First-principles data

Compound & System & Method & Remark & Quadrupole coupling C_Q of ⁶⁷Zn [MHz] \\
\hline
InGaZnO₄ (amorphous, quench rate = 3 K/ps) & Zn atom (bonded to 4 O; 3.71 Å from the defect) at an O vacancy (charge 0; the missing O was bonded to 3 In and 1 Zn; nearest metals In at 1.4 Å, In at 2.0 Å, In at 2.7 Å, Zn at 2.7 Å and Ga at 3.1 Å) & HSE06 on r²SCAN geometries & such values missed their lab check; a learned potential made the glass; it may ionize in a larger cell & 17.5 \\